Computed values

CsMn₂P₂ (I4/mmm, No. 139), substitutional K on the Cs site, substitution level 1/5; PBEsol; D(E) averaged from about 0.4 eV below to about 0.4 eV above EF: 0.675 states/eV per atom; spin polarization near the Fermi level: -59.34 %; net spin magnetisation per cell: 17.56 μB; largest atomic spin magnetic moment: 1.668 μB
Ti2NbVO8 (P1), Co substituting for Ti (site 2 of 2), 1 in 6; r2SCAN; net spin magnetisation per cell: 7 μB; largest atomic spin magnetic moment: 2.365 μB
wurtzite boron monophosphide, (112̄0)-oriented surface, 9.5 Å slab; LDA; electron affinity: 4.6 eV
TaNbN2 (Imm2), (100) surface, 7.3 Å film; PBEsol; D(E) averaged from about 0.2 eV below to about 0.2 eV above EF: 0.526 states/eV per atom
Ta3Nb2C5 (C2/m), neutral C vacancy (site 1 of 3), 30-atom cell; revTPSS; D(E) averaged from about 0.4 eV below to about 0.4 eV above EF: 0.339 states/eV per atom
Sr2TiSnO6 (I4/m), (100) surface, 8.5 Å film; PBE; electron affinity: 3.7 eV
tiemannite (mercury(II) selenide), (1 1 0)-oriented surface, 8.7 Å slab; rSCAN (remark: doubtful: it includes the strain energy of another functional's geometry); surface energy σ: 0.2 J/m^2
SnIn (C2/m, No. 12); r2SCAN; average volume per atom: 27 Å^3/atom
CdCl2, sheet; WC; electron affinity: 3.9 eV
aluminium nitride (Fm3̄m, No. 225); PET-MAD-S 1.6 (machine-learned potential); enthalpy of formation: -1.5 eV per atom [experimental value: AlN (hexagonal, P63mc): formation enthalpy = -318 kJ/mol (298.15 K)]
TaWO₄, slab cut parallel to the (100) plane, ~10 Å slab cut parallel to {110} of the tetragonal parent structure, with S occupying the outermost O sites; PBEsol; E_vac − EF: 4.7 eV
rhombohedral elemental bismuth, (112̄0)-oriented surface, 4.5 Å slab; PBEsol; surface energy σ: 0.3 J/m^2 [experimental value: Bi (phase not stated): mean surface energy = 0.55 J/m² (523 K)]